DFT results

crystal, space group, case, functional, remark, result
K2HgTiTe4, I-42m, "(001) plane strained biaxially by -4.5%, remaining dimensions unchanged", MACE-MPA-0+D3(BJ) (machine-learned potential), -, minimum optical phonon frequency ω_min at the Γ point (imaginary modes negative) 19.51 1/cm
NbZrTiN3, P3m1, -, PET-OMat-S (machine-learned potential), -, minimum optical phonon frequency ω_min at the Γ point (imaginary modes negative) 129.9 1/cm
InGaSeTe, R3m, "+1.5% biaxial strain in the (0001) plane, other dimensions held", PET-OMAD-S+D3(BJ) (machine-learned potential), -, minimum optical phonon frequency ω_min at the Γ point (imaginary modes negative) 28.57 1/cm
normal spinel Mg2SnO4, Fd-3m, -, r2SCAN, -, minimum optical phonon frequency ω_min at the Γ point (imaginary modes negative) 152.7 1/cm; mean clamped-ion dielectric constant 3.510; mean long-wavelength refractive index 1.873; birefringence (ne − no) 0.000
nickeline (NiAs), P63/mmc, P = 10 GPa, PBE, -, minimum optical phonon frequency ω_min at the Γ point (imaginary modes negative) 129.1 1/cm
SnGe3Si2N8, Pm, -, MACE-MPA-0 (machine-learned potential), -, minimum optical phonon frequency ω_min at the Γ point (imaginary modes negative) 88.98 1/cm
TaSiC2, P3m1, -, PET-OMAD-S (machine-learned potential), -, minimum optical phonon frequency ω_min at the Γ point (imaginary modes negative) 130.3 1/cm
Al3PAs2, Imm2, -, PBE, -, minimum optical phonon frequency ω_min at the Γ point (imaginary modes negative) 96.45 1/cm; mean clamped-ion dielectric constant 9.008; mean long-wavelength refractive index 3.001
KLaRu2O6, Amm2, +1.2% isotropic strain within the (001) plane, MACE-MPA-0 (machine-learned potential), -, minimum optical phonon frequency ω_min at the Γ point (imaginary modes negative) 86.54 1/cm
TaCo2Cu, P3m1, -, MACE-MPA-0 (machine-learned potential), -, minimum optical phonon frequency ω_min at the Γ point (imaginary modes negative) 56.23 1/cm
wurtzite CdO, P63mc, -, PBEsol, -, minimum optical phonon frequency ω_min at the Γ point (imaginary modes negative) 54.41 1/cm
GeCr2O4, Fd-3m, -, SevenNet-l3i5 (machine-learned potential), not the ground state, minimum optical phonon frequency ω_min at the Γ point (imaginary modes negative) 128.7 1/cm